Calculated properties

At the PBEsol level, the titanium vanadium silicide TiVSi2 (Immm, No. 71) shows a mean atomic volume of 13.5 Å³/atom.